Formula	Case	Theory	Remark	Result
gaseous SiMe3(NC4H8)	name: trimethyl(pyrrolidino)silane	G0W0@ωB97X-D3(BJ)//ωB97X-D3(BJ)	-	ionisation energy of occupied level 13, counted from the highest, degenerate levels grouped 17.1 eV; ionisation energy of occupied level 14, counted from the highest, degenerate levels grouped 19.1 eV; ionisation energy of occupied level 15, counted from the highest, degenerate levels grouped 19.3 eV
gaseous SiCl3(OCH2CF3)	name: trichloro(2,2,2-trifluoroethoxy)silane	G0W0@ωB97X-D3(BJ)//ωB97X-D3(BJ)	-	ionisation energy of occupied level 13, counted from the highest, degenerate levels grouped 16.0 eV; ionisation energy of occupied level 14, counted from the highest, degenerate levels grouped 17.0 eV; ionisation energy of occupied level 15, counted from the highest, degenerate levels grouped 17.0 eV; ionisation energy of occupied level 16, counted from the highest, degenerate levels grouped 17.5 eV; ionisation energy of occupied level 17, counted from the highest, degenerate levels grouped 19.0 eV; ionisation energy of occupied level 18, counted from the highest, degenerate levels grouped 19.6 eV
gaseous IrCp(C2H4)	name: (cyclopentadienyl)(ethylene)iridium	G0W0@ωB97X-D3(BJ)//ωB97X-D3(BJ)	not checked against measurements	ionisation energy of occupied level 13, counted from the highest, degenerate levels grouped 18.0 eV; ionisation energy of occupied level 14, counted from the highest, degenerate levels grouped 18.4 eV; ionisation energy of occupied level 15, counted from the highest, degenerate levels grouped 18.7 eV; ionisation energy of occupied level 16, counted from the highest, degenerate levels grouped 23.1 eV; ionisation energy of occupied level 17, counted from the highest, degenerate levels grouped 27.4 eV
gaseous Ti(CH2Ph)Cl3	name: (benzyl)trichlorotitanium	G0W0@ωB97X-D3(BJ)//ωB97X-D3(BJ)	not checked against measurements	ionisation energy of occupied level 13, counted from the highest, degenerate levels grouped 14.6 eV; ionisation energy of occupied level 14, counted from the highest, degenerate levels grouped 15.9 eV; ionisation energy of occupied level 15, counted from the highest, degenerate levels grouped 17.3 eV; ionisation energy of occupied level 16, counted from the highest, degenerate levels grouped 19.3 eV; ionisation energy of occupied level 17, counted from the highest, degenerate levels grouped 20.0 eV; ionisation energy of occupied level 18, counted from the highest, degenerate levels grouped 21.9 eV
gaseous SnH(NMe2)2	name: bis(dimethylamido)hydridotin	G0W0@ωB97X-D3(BJ)//ωB97X-D3(BJ)	not checked against measurements	ionisation energy of occupied level 13, counted from the highest, degenerate levels grouped 14.9 eV; ionisation energy of occupied level 14, counted from the highest, degenerate levels grouped 15.2 eV; ionisation energy of occupied level 15, counted from the highest, degenerate levels grouped 15.6 eV; ionisation energy of occupied level 16, counted from the highest, degenerate levels grouped 16.7 eV; ionisation energy of occupied level 17, counted from the highest, degenerate levels grouped 19.8 eV; ionisation energy of occupied level 18, counted from the highest, degenerate levels grouped 20.1 eV
gaseous Mo(CO)5(thf)	name: pentacarbonyl(tetrahydrofuran)molybdenum	G0W0@ωB97X-D3(BJ)//ωB97X-D3(BJ)	not checked against measurements	ionisation energy of occupied level 13, counted from the highest, degenerate levels grouped 15.2 eV; ionisation energy of occupied level 14, counted from the highest, degenerate levels grouped 15.5 eV; ionisation energy of occupied level 15, counted from the highest, degenerate levels grouped 15.8 eV; ionisation energy of occupied level 16, counted from the highest, degenerate levels grouped 15.9 eV; ionisation energy of occupied level 17, counted from the highest, degenerate levels grouped 17.6 eV; ionisation energy of occupied level 18, counted from the highest, degenerate levels grouped 17.9 eV
gaseous Fe(OAc)3	name: tris(acetato)iron	G0W0@ωB97X-D3(BJ)//ωB97X-D3(BJ)	not checked against measurements	ionisation energy of occupied level 13, counted from the highest, degenerate levels grouped 14.7 eV; ionisation energy of occupied level 14, counted from the highest, degenerate levels grouped 15.3 eV; ionisation energy of occupied level 15, counted from the highest, degenerate levels grouped 15.4 eV; ionisation energy of occupied level 16, counted from the highest, degenerate levels grouped 16.0 eV; ionisation energy of occupied level 17, counted from the highest, degenerate levels grouped 16.2 eV; ionisation energy of occupied level 18, counted from the highest, degenerate levels grouped 16.5 eV
gaseous SnCl2Br	name: bromodichlorotin	G0W0@ωB97X-D3(BJ)//ωB97X-D3(BJ)	not checked against measurements	ionisation energy of occupied level 13, counted from the highest, degenerate levels grouped 24.3 eV; ionisation energy of occupied level 14, counted from the highest, degenerate levels grouped 24.9 eV; ionisation energy of occupied level 15, counted from the highest, degenerate levels grouped 25.4 eV
gaseous ZrCl3(OPh)	name: trichloro(phenoxo)zirconium	G0W0@ωB97X-D3(BJ)//ωB97X-D3(BJ)	not checked against measurements	ionisation energy of occupied level 13, counted from the highest, degenerate levels grouped 14.7 eV; ionisation energy of occupied level 14, counted from the highest, degenerate levels grouped 15.0 eV; ionisation energy of occupied level 15, counted from the highest, degenerate levels grouped 15.4 eV; ionisation energy of occupied level 16, counted from the highest, degenerate levels grouped 16.1 eV; ionisation energy of occupied level 17, counted from the highest, degenerate levels grouped 16.7 eV; ionisation energy of occupied level 18, counted from the highest, degenerate levels grouped 17.9 eV
gaseous TiCl4(py)	name: tetrachloro(pyridine)titanium	G0W0@ωB97X-D3(BJ)//ωB97X-D3(BJ)	not checked against measurements	ionisation energy of occupied level 13, counted from the highest, degenerate levels grouped 13.9 eV; ionisation energy of occupied level 14, counted from the highest, degenerate levels grouped 14.8 eV; ionisation energy of occupied level 15, counted from the highest, degenerate levels grouped 15.4 eV; ionisation energy of occupied level 16, counted from the highest, degenerate levels grouped 15.8 eV; ionisation energy of occupied level 17, counted from the highest, degenerate levels grouped 17.0 eV; ionisation energy of occupied level 18, counted from the highest, degenerate levels grouped 17.1 eV
gaseous W(CO)3(PH3)	name: tricarbonyl(phosphine)tungsten	G0W0@ωB97X-D3(BJ)//ωB97X-D3(BJ)	not checked against measurements	ionisation energy of occupied level 13, counted from the highest, degenerate levels grouped 18.2 eV; ionisation energy of occupied level 14, counted from the highest, degenerate levels grouped 21.9 eV; ionisation energy of occupied level 15, counted from the highest, degenerate levels grouped 32.9 eV; ionisation energy of occupied level 16, counted from the highest, degenerate levels grouped 33.6 eV
gaseous Ir(OMe)3	name: trimethoxoiridium	G0W0@ωB97X-D3(BJ)//ωB97X-D3(BJ)	not checked against measurements	ionisation energy of occupied level 13, counted from the highest, degenerate levels grouped 30.7 eV